DFT results

cubic BAs in F-43m, #216, Ce substitutional on B by HSE06 => r<sub>min</sub>(Ce–As), charge state q = 0 2.60 angstrom, magnitude of the Ce displacement from its lattice site for defect charge 0 0.95 angstrom